Computed values

| crystal | space group | case | functional | remark | result |
|---|---|---|---|---|---|
| a-Al₂O₃ slab with 7.2 surface OH per nm² | - | MoO2Cl2 adsorbed on a full inhibitor layer of ethanethiol (bound by EtSH + OH* → C2H5S* + H2O; 4.5 per nm²), less one molecule per cell,, 1.11 nm² supercell | HSE06-D3(BJ)//r2SCAN+rVV10 | not checked against measurements; one patch of a glass that a learned potential made; the slab has a lower form | molecular adsorption energy (negative if bound) -1.29 eV |
| a-InGaZnO (In:Ga:Zn = 1:3:6) | - | O atom (bonded to 2 In and 2 Zn; 3.48 Å from the defect) at an O vacancy holding two H (charge 0; as two H on metals; the missing O was bonded to 1 Ga and 3 Zn; nearest metals Zn at 2.0 Å, Zn at 2.1 Å, Ga at 2.6 Å, Zn at 2.8 Å and Zn at 3.3 Å) | r²SCAN | such values missed their lab check; a learned potential made the glass | C_Q (e²qQ/h) of ¹⁷O 2.04 MHz; ηQ 0.80 |
| BH₃(a) → BH₂(a) + H(a) on the Ni(111) facet | - | - | rev-vdW-DF2 | this method missed its lab check | activation energy (Ea) relative to the adsorbed reactant state 0.24 eV; saddle-point energy with respect to the gaseous reactant -2.05 eV |
| amorphous SiC:H with a hydrogen content of 42 at.% (simulation cell Si₄₀C₄₄H₆₀) | - | reaction Si-H + HCl → Si-Cl + H2 of one molecule with one Si-H bond, single 1.48 Å bond chosen as typical, d(Si–H) = 1.48 Å and d(Si–C) = 1.92, 1.93, 2.03 Å at the attacked Si, leaving H coordinated to 1 Si | PBE0-D3(BJ) on r2SCAN+rVV10 geometries | barely checked against measurements; the glass is a bond-switching model; probably about 0.2 eV too low, to judge by coupled cluster on molecules | TS energy (relative to the isolated molecule and bare glass) 1.72 eV; Ea (from the molecule's lowest state next to the bond) 1.55 eV |
| gas-phase fragmentation of ReO₂F₃⁺ to F⁺ and neutral ReO₂F₂ | - | - | ωB97M-V//ωB97X-D3(BJ) | not checked against measurements | fragmentation energy at 0 K 8.60 eV |
| GaN(0001):H | - | reaction SiH2(g) + H* → SiH3* (insertion in a surface bond) at a surface Ga atom, H coverage of 3/4 monolayer, surface supercell of 1.05 nm² | r2SCAN+rVV10 | - | Si-Ga bond length of the newly formed bond in the product 2.42 Å; Si-H bond length of the newly formed bond in the product 1.48 Å |
| zinc-blende GaAs | F4̄3m | Ga-on-As antisite (Ga_As), charge -1, spin 1/2, about C3v symmetry, nucleus: Ga with 4 As at 2.46 Å, 6.23 Å from the atom with the most spin, mean of 3 alike | HSE06 | the isotropic part lacks core polarization | ⁶⁹Ga principal hyperfine coupling constant (smallest in magnitude) 31.6 MHz; gallium-69 hyperfine parameter along the principal axis of second-strongest coupling 32.3 MHz; ⁶⁹Ga A-tensor eigenvalue of largest magnitude 49.7 MHz |
| α-cristobalite SiO₂(101) surface with a single-silanol density of 4.9 nm⁻² | - | inhibitor layer of (dimethylamino)trimethylsilane (bound by SiMe3(NMe2) + H* → SiC3H9* + C2H7N), 1.63 nm² supercell | optB88-vdW//r2SCAN+rVV10 | r2SCAN+rVV10 missed its lab check on layers' densities and losses | full-layer coverage, until sites run out or further molecules gain over 0.5 eV less than the first 2.5 molecules per nm² |
| freestanding Hf₀.₅Zr₀.₅O₂ membrane with (001) faces and 6 cation layers, derived from the polar oIII polymorph (Pca2_1) | - | polar axis c, Hf and Zr in alternate planes, 1×2 cell, with 2 × (OH⁻ added on the positive face and H⁺ added on the negative face), doped with 2 Gd for Hf and 1 O vacancy per 53 Å² cell, dopants in the outermost cation layer at the polarization's positive face | r2SCAN+rVV10 | not checked against measurements; includes a lasting rearrangement of the host | energy to dissolve cubic bixbyite Gd₂O₃ in the host and precipitate monoclinic HfO₂ -0.394 eV per Gd |
| the reaction Ru(chd)(CO)* → Ru(chd)* + CO* on Ru(10-11) | - | chd: 1,3-cyclohexadiene | harmonic transition-state theory on rev-vdW-DF2 | this method missed its lab check on barriers; the barrier may be far too high, as the path may not begin at the reactant's lowest pose | base-10 logarithm of the forward reaction rate constant in s⁻¹ at 200 °C 4.3; base-10 logarithm of the forward reaction rate constant in s⁻¹ at 300 °C 6.0; base-10 logarithm of the forward reaction rate constant in s⁻¹ at 400 °C 7.2; log10 of the site-normalized backward rate constant in s⁻¹ at unit coverages, 300 °C 7.2 |
| gas-phase ion-pair formation e⁻ + i-C3F7I → i-C3F7⁺ + I⁻ + e⁻ | - | parent molecule: heptafluoro-2-iodopropane | B2GP-PLYP-D3(BJ)//ωB97X-D3(BJ) | not checked against measurements | thermochemical threshold at 0 K 9.21 eV |
| beta-Si3N4 | P63/m | B on Si's site next to C on Si's site, in its lowest form at each charge | DD-r2SCAN | the pair may not be bound; not checked against measurements | lowest principal elastic dipole moment at charge -1 and EF = Ev (positive sign: defect expands the lattice) -30.8 eV; middle principal elastic dipole moment at charge -1, Fermi level at VBM (sign convention: positive expands the crystal) -29.5 eV; maximum eigenvalue of the elastic dipole tensor Pij for q = -1 and EF = E_VBM (positive = expansive) -28.6 eV |
| fcc Cu(111)/S (3 atoms/nm²)/fcc Cu(111) interface | - | bottom-up stacking order, aligned close-packed rows, the two electrodes twinned with respect to each other | PBEsol | the same calculation in r2SCAN missed its lab check; an idealized interface | work of separation along the weakest cleavage plane 2.62 J/m^2 |
| Cl_O defect in a-In-Zn-O (In/Zn = 1/2) | - | parent site O, CN = 3: Zn 1.88 Å, In 2.03 Å, In 2.05 Å, Fermi level: CBM, references: ½Cl₂, ½O₂ | HSE06 (relaxed in HSE06) | a learned potential made the glass; not checked against measurements; one site in one model; includes a lasting rearrangement of the glass | defect formation energy, q = +1 1.58 eV |
| O vacancy near the (0001)-oriented 4H-SiC/Al₂O₃ interface | - | interface 1 between 4H-SiC (Si face, (0001)) and amorphous Al₂O₃, 5.9 Å into the Al₂O₃, 3 Al nearest neighbours | HSE06 | one site in one model; a metastable level; includes a wider rearrangement of the stack; not converged with the cell's size; a lower structure may be missing; this method missed its lab check | ε(+2/+1) − E_VBM, 4H-SiC 2.08 eV; EC − ε(+2/+1) of 4H-SiC 1.05 eV; trap energy ET − EV for the +2/+1 transition, with respect to the a-Al₂O₃ valence band 4.23 eV; thermodynamic transition level (+2/+1), energy below the conduction band minimum of amorphous Al₂O₃ 1.20 eV |
| rock-salt MgO with 1 Be for Mg in 16 formula units | - | (111) film at +2% biaxial strain, space group Cm, pseudocubic axes a ≤ b ≤ c, single domain at 0 K and fixed strain | r2SCAN+rVV10 with PBEsol's Born charges and ε∞ | this method missed its lab check; r2SCAN+rVV10 misses the rise in permittivity seen in real (Be,Mg)O films | isotropic average of the static dielectric tensor 10.5; static dielectric constant perpendicular to the film 10.3; static dielectric constant along a 10.3; static relative permittivity along the b axis 10.5; total (ionic + electronic) dielectric constant in the c direction 10.5 |